Computed values

Q: What does PET-OMAD-S (machine-learned potential) give for α-diniobium carbide [Pnma] (under biaxial strain of +2.25% in the (001) plane)?
A: The E(ε) − E(0) is 15.81 meV atom⁻¹ and the average of the two in-plane principal stresses (tension taken as positive) is 8.058 GPa.

Task: estimate the r²SCAN+D3(BJ)-ATM result for zirconium platinum sulfide (ZrPtS4) [P2/m] (under biaxial strain of +0.8% in the (100) plane).
Answer: E(ε) − E(0) 1.219 meV atom⁻¹ and average of the two in-plane principal stresses (tension taken as positive) 1.157 GPa

Q: What does r2SCAN meta-GGA give for strontium zirconium titanium oxide (Sr4ZrTi3O12) [Pmmm] (+1% equibiaxial strain in (010), other strain components zero)?
A: The E(ε) − E(0) is 2.980 meV atom⁻¹ and the average of the two in-plane principal stresses (tension taken as positive) is 4.129 GPa.

Q: What does PET-OMat-S (machine-learned potential) give for a free-standing 2D crystal of tin selenide (biaxial in-plane strain ε = -2%)?
A: The E(ε) − E(0) is 6.897 meV atom⁻¹ and the mean in-plane 2D stress (positive = tensile) is -1.241 N/m.

Task: estimate the PET-OMAD-S+D3(BJ) (machine-learned potential) result for cadmium zinc scandium oxide (CdZnSc4O8) [F-43m] (under +4.5% shear between [110] and [001]).
Answer: E(ε) − E(0) 5.811 meV atom⁻¹ and tangential stress 3.425 GPa

Q: What does MACE-MPA-0 (machine-learned potential) give for MgCdZn4O6 [P2/m] (+0.8% biaxial strain in the (001) plane)?
A: The E(ε) − E(0) is 1.184 meV atom⁻¹ and the average of the two in-plane principal stresses (tension taken as positive) is 2.151 GPa.

Q: What does CHGNet 0.3.0 (machine-learned potential) give for GeSi15 [P3m1] (under +1.2% shear between [0001] and [11-20])?
A: The E(ε) − E(0) is 0.314 meV atom⁻¹ and the tangential stress is 0.354 GPa.

Task: estimate the DFT (PBE) result for Cs6OCl4 [R-3c] (under biaxial strain of +1% in the (0001) plane).
Answer: E(ε) − E(0) 0.392 meV atom⁻¹ and average of the two in-plane principal stresses (tension taken as positive) 0.199 GPa

Task: estimate the CHGNet 0.3.0 (machine-learned potential) result for heazlewoodite-type trinickel diselenide (-1.5% equibiaxial strain in (0001), other strain components zero).
Answer: E(ε) − E(0) 4.590 meV atom⁻¹ and average of the two in-plane principal stresses (tension taken as positive) -3.616 GPa

Q: What does DFT (PBE) give for cubic strontium titanate [Pm-3m] (under biaxial strain of +1.6% in the (001) plane)?
A: The E(ε) − E(0) is 6.168 meV atom⁻¹ and the average of the two in-plane principal stresses (tension taken as positive) is 5.144 GPa.

Q: What does PET-OMAD-S+D3(BJ) (machine-learned potential) give for empressite (AgTe) (under biaxial strain of -1.2% in the (001) plane) (remark: doubtful: it relaxed to a cell whose proportions differ from the given one's by over 8%)?
A: The E(ε) − E(0) is 1.900 meV atom⁻¹ and the average of the two in-plane principal stresses (tension taken as positive) is -1.079 GPa.

Task: estimate the PET-OMat-S (machine-learned potential) result for tiemannite (mercury selenide) (under biaxial strain of +1.2% in the (001) plane).
Answer: E(ε) − E(0) 1.010 meV atom⁻¹ and average of the two in-plane principal stresses (tension taken as positive) 0.430 GPa

Task: estimate the DFT-LDA result for a sheet of ZrSnS4 (+2% uniaxial strain in its plane, at right angles to a shortest lattice vector).
Answer: E(ε) − E(0) 2.416 meV atom⁻¹ and uniaxial stress (tension positive) 1.102 N/m

Q: What does r2SCAN meta-GGA give for PtCoO2 [R-3m] (-3% uniaxial strain along [11-20]) (remark: doubtful)?
A: The E(ε) − E(0) is 9.398 meV atom⁻¹.

Q: What does SevenNet-0 (machine-learned potential) give for barium silver selenide (BaAg2Se2) [I4/mmm] (under biaxial strain of +1% in the (001) plane)?
A: The E(ε) − E(0) is 1.051 meV atom⁻¹ and the average of the two in-plane principal stresses (tension taken as positive) is 0.653 GPa.

Task: estimate the DFT (PBEsol) result for a free-standing 2D crystal of Ga4In2Se3S3 (+6% uniaxial strain along the shortest lattice vector, other dimensions fixed).
Answer: E(ε) − E(0) 21.13 meV atom⁻¹ and uniaxial stress (tension positive) 3.592 N/m

Task: estimate the MACE-MPA-0 (machine-learned potential) result for indium gallium aluminum oxide (In2GaAlO6) [P-6m2] (under uniaxial strain of +3% in the [11-20] direction).
Answer: E(ε) − E(0) 5.221 meV atom⁻¹ and uniaxial stress (tension positive) 4.746 GPa

Task: estimate the Buckingham (force field) result for titanium dioxide(B) [C2/m] (under biaxial strain of +1.6% in the (001) plane).
Answer: E(ε) − E(0) 6.931 meV atom⁻¹ and average of the two in-plane principal stresses (tension taken as positive) 5.598 GPa

Task: estimate the DFT (PBE) result for Sn3SiC4 [P-43m] (under biaxial strain of -0.75% in the (001) plane).
Answer: E(ε) − E(0) 1.363 meV atom⁻¹ and average of the two in-plane principal stresses (tension taken as positive) -1.919 GPa

Task: estimate the DFT (PBE) result for cadmium zinc selenide (CdZn4Se5) [I-4m2] (under uniaxial strain of -0.8% in the [110] direction).
Answer: E(ε) − E(0) 0.240 meV atom⁻¹ and uniaxial stress (tension positive) -0.324 GPa

Task: estimate the vdW-DF result for sodium manganese dioxide [P-1] (under uniaxial strain of -0.5% in the [001] direction) (remark: doubtful: it includes the strain energy of another functional's geometry).
Answer: E(ε) − E(0) 0.546 meV atom⁻¹

Q: What does Stillinger-Weber (force field) give for CdHg2SeTe2 [P3m1] (+1.8% shear strain between [1-100] and [11-20])?
A: The E(ε) − E(0) is 0.621 meV atom⁻¹ and the tangential stress is 0.353 GPa.

Task: estimate the PET-MAD-S 1.6 (machine-learned potential) result for the W-Nb-Co compound WNbCo6 [P4/mmm] (under biaxial strain of +3.6% in the (001) plane).
Answer: E(ε) − E(0) 35.46 meV atom⁻¹ and average of the two in-plane principal stresses (tension taken as positive) 13.01 GPa

Task: estimate the DFT (PBEsol) result for hafnium zirconium oxide (HfZr3O8) [P-42m] (under biaxial strain of -1% in the (001) plane).
Answer: E(ε) − E(0) 4.339 meV atom⁻¹ and average of the two in-plane principal stresses (tension taken as positive) -5.972 GPa